Simulation summary

Crystal & Symmetry & Case & Theory & Remark & Result \\
\hline
K3RbAuBr2Cl & Pm & - & PET-OMAD-S (machine-learned potential) & - & E_f -1.41 eV atom⁻¹ \\
Ni6AuAg3Sn2 & P3m1 & - & N12 & - & volume 15.7 Å³/atom \\
(11-20) Cd4S3Te surface & R3m & 8.5 Å thick layer & HSE & - & γ_surf 0.27 J/m2 \\
Ca3Pd4Sn2 & C2/m & - & r²SCAN & - & E_f -0.78 eV atom⁻¹ \\
Ti3W4 & R-3m & - & GGA-PBEsol & without LO-TO splitting & highest-frequency Γ mode without LO–TO splitting 271 1/cm \\
ScZr2Fe & P4mm & Ta_Zr (13-fold site), 1/16 substitution & HSE & - & near-Fermi-level density of states (DOS, window half-width ≈ 0.4 eV) 0.504 states/eV per atom \\
TiCu3Zn4 & P4/mmm & Mn_Cu (site 2 of 3), 1/12 substitution & r²SCAN & - & ΔE_sub 0.28 eV \\
Ti3Ru2Pt & P4/mmm & - & HISS & - & calculated E_gap 0.00 eV \\
NaLiWO4 & R3 & - & MACE-MPA-0 (machine-learned potential) & - & vt (polycrystal) 1.407 km/s; Debye temperature from elastic constants 185.2 K \\
VNi3 & P63/mmc & (10-10) surface, 8.5 Å film & r²SCAN+rVV10 & - & near-Fermi-level density of states (DOS, window half-width ≈ 0.2 eV) 0.676 states/eV per atom \\
Sc2TeSe & R3m & I_Te, 1/7 substitution & SevenNet-l3i5 (machine-learned potential) & - & ΔE_sub 0.89 eV \\
LaH2I & P-3m1 & sheet, 2 layers & r²SCAN+D3(BJ)+SOC & - & CBM effective mass 1.19 m_e \\